HfTe5 [Cmcm, no. 63] was studied in r²SCANh (remark: doubtful), where its calculated electronic gap between occupied and empty levels equals 0.147 eV.
Neutral antisite Ga on the As sublattice (Ga_As) (next to 4 Ga) in In3Ga4P5As2 [Cm, no. 8] (cell size N_atoms = 42) was studied in TPSSh (remark: doubtful: the moment doesn't fit the electron count, so bands are partly filled on this k-mesh), where its calculated electronic gap between occupied and empty levels equals 0.000 eV, its M_tot per cell equals 1 μB and its largest single-site spin moment (m_max) equals 0.085 μB.
Within PBEsol, Nb replacing Sb (Nb_Sb) in SnSb2Te4 [R-3m, no. 166] (1 of 8 replaced) is found to have a calculated electronic gap between occupied and empty levels of 0.000 eV.
Neutral antisite Al on the As sublattice (Al_As) (site 1 of 4) in Ga5AlAs4Sb2 [Pmm2, no. 25] (cell size N_atoms = 24) was studied in optPBE-vdW, where its calculated electronic gap between occupied and empty levels equals 0.000 eV.
Vanadium replacing Ag in AgAlO2 [P63/mmc, no. 194] (1 of 8 replaced) was studied in MS0, where its calculated electronic gap between occupied and empty levels equals 0.000 eV.
Pb substituting for Zr in SnZrS3 [Pnma] (1 in 8) was studied in HSE06, where its calculated electronic gap between occupied and empty levels equals 0.652 eV.
Within r²SCANh, a neutral Sb monovacancy (V_Sb) (site 1 of 2) in Al3As2Sb [Pm, no. 6] (cell size N_atoms = 48) is found to have a calculated electronic gap between occupied and empty levels of 0.810 eV, a M_tot per cell of 1 μB and a largest single-site spin moment (m_max) of 0.117 μB.
CdSe [Fm-3m, no. 225] was studied in PBEsol, where its calculated electronic gap between occupied and empty levels equals 0.000 eV.
Within HSE06, Ga replacing Sn (Ga_Sn) (next to 1 C) in Sn3Si5C2Ge6 [P1, no. 1] (1 of 6 replaced) is found to have a calculated electronic gap between occupied and empty levels of 0.000 eV.
Within HSE06, W substituting for Cu in stannite Cu2CdSiTe4 [I-42m] (25% W) is found to have a calculated electronic gap between occupied and empty levels of 0.000 eV.
Zr substituting for Ru in RuAl2 [I4/mmm] (1 in 9) was studied in HSE06 (remark: doubtful: the moment doesn't fit the electron count, so bands are partly filled on this k-mesh), where its calculated electronic gap between occupied and empty levels equals 0.000 eV, its M_tot per cell equals 3.5 μB and its largest single-site spin moment (m_max) equals 0.980 μB.
Rb substituting for Na (site 1 of 2) in Na3Mg2BiO6 [C2/m] (1 in 12) was studied in HSE06, where its calculated electronic gap between occupied and empty levels equals 3.581 eV.
A neutral Sr monovacancy (V_Sr) in Ba2SrNBi [P4/mmm, no. 123] (cell size N_atoms = 30) was studied in HSE06 (remark: doubtful: the moment doesn't fit the electron count, so bands are partly filled on this k-mesh), where its calculated electronic gap between occupied and empty levels equals 0.000 eV, its M_tot per cell equals 1.5 μB and its largest single-site spin moment (m_max) equals 0.286 μB.
Bi replacing As (Bi_As) (site 2 of 2) in CaAs2 [P21/m, no. 11] (1 of 16 replaced) was studied in HSE06, where its calculated electronic gap between occupied and empty levels equals 0.000 eV.
Within DSH, Sn replacing Sc (Sn_Sc) in Sc6MoO12 [R-3, no. 148] (1 of 18 replaced) is found to have a calculated electronic gap between occupied and empty levels of 2.826 eV, a M_tot per cell of 1 μB and a largest single-site spin moment (m_max) of 0.618 μB.
Neutral antisite In on the P sublattice (In_P) (site 1 of 2) in In2Ga2P3As [Amm2, no. 38] (cell size N_atoms = 32) was studied in r²SCAN+D3(BJ)-ATM, where its calculated electronic gap between occupied and empty levels equals 0.000 eV.
Within BEEF-vdW, Ge substituting for Sn in antiperovskite Sr3SnO [Pm-3m] (1 in 7) is found to have a calculated electronic gap between occupied and empty levels of 0.000 eV.
Within PBEsol, P replacing S (P_S) (site 1 of 3) in Ag2CdGeS4 [Pmn21, no. 31] (1 of 16 replaced) (remark: doubtful: the moment doesn't fit the electron count, so bands are partly filled on this k-mesh) is found to have a calculated electronic gap between occupied and empty levels of 0.000 eV.
Within PBEsol, P replacing Si (P_Si) (site 1 of 4) in Ge2Si [Pmm2, no. 25] (1 of 16 replaced) is found to have a calculated electronic gap between occupied and empty levels of 0.000 eV.
Cu3VS4 [I-42m, no. 121] was studied in PBEsol, where its calculated electronic gap between occupied and empty levels equals 0.000 eV.
Within r²SCAN0, Fe replacing Co (Fe_Co) (3-fold site) in Rb5Co2O4 [P-1, no. 2] (1 of 8 replaced) is found to have a calculated electronic gap between occupied and empty levels of 3.311 eV, a M_tot per cell of 21 μB and a largest single-site spin moment (m_max) of 3.364 μB.
Zn replacing Ga (Zn_Ga) (site 2 of 5) in In3Ga5N4As4 [P3m1, no. 156] (x_Zn = 20%) was studied in HSE06, where its calculated electronic gap between occupied and empty levels equals 0.000 eV.
Within PBEsol, a neutral native S interstitial (S_i) in Li2US3 [C2/m, no. 12] (cell size N_atoms = 36) is found to have a calculated electronic gap between occupied and empty levels of 0.000 eV.
Within HSE06, Rb2NiBr5 [I4mm, no. 107] is found to have a calculated electronic gap between occupied and empty levels of 1.045 eV and a largest single-site spin moment (m_max) of 1.147 μB.
Within WC, Ge replacing Al (Ge_Al) in Ag2AlGaTe4 [I-4, no. 82] (1 of 4 replaced) is found to have a calculated electronic gap between occupied and empty levels of 0.000 eV.
A neutral Ge monovacancy (V_Ge) (site 2 of 2) in ordered Sn0.1Ge0.2Si0.7 [P1, no. 1] (cell size N_atoms = 30) was studied in HSE06, where its calculated electronic gap between occupied and empty levels equals 0.000 eV.
Neutral antisite U on the Cd sublattice (U_Cd) in UCdO4 [Cmmm, no. 65] (cell size N_atoms = 24) was studied in DD-PBE0, where its calculated electronic gap between occupied and empty levels equals 0.668 eV, its M_tot per cell equals 4 μB and its largest single-site spin moment (m_max) equals 1.082 μB.
Pd replacing Ni (Pd_Ni) in HNiOF [R3m, no. 160] (1 of 7 replaced) was studied in PBEsol+U, where its calculated electronic gap between occupied and empty levels equals 1.120 eV.
Within HSE06, Fe substituting for V (10-fold site) in SrV3O7 [Pmmn] (1 in 12) is found to have a calculated electronic gap between occupied and empty levels of 2.041 eV, a M_tot per cell of 15 μB and a largest single-site spin moment (m_max) of 3.721 μB.
A neutral Sb interstitial in Ga3AlAs2Sb2 [Pm] (32-atom cell) was studied in PBEsol, where its calculated electronic gap between occupied and empty levels equals 0.000 eV.
Within HSE06, Au replacing Tl (Au_Tl) in Cs2NaTlF6 [Fm-3m, no. 225] (1 of 4 replaced) is found to have a calculated electronic gap between occupied and empty levels of 3.079 eV, a M_tot per cell of 2 μB and a largest single-site spin moment (m_max) of 1.128 μB.
Within PBEsol, a neutral B interstitial defect (B_i) in Mo8Ga40Ge [R-3, no. 148] (cell size N_atoms = 49) is found to have a calculated electronic gap between occupied and empty levels of 0.000 eV.